OH-terminated α-cristobalite SiO2(101) with 4.9 single Si-OH groups per nm², band of the O-H stretch of weakly hydrogen-bonded OH bonded to Si (the lower in wavenumber of 2 such; 2 modes per cell) at the reacting site before the step Ru(chd)(CO)3 → Ru(chd)(CO)2* + CO (chd = 1,3-cyclohexadiene), supercell cross-section 1.6 nm² / DFT (PBEsol) (remark: not checked against measurements) / infrared intensity (per cell, field normal to the surface) 27 km/mol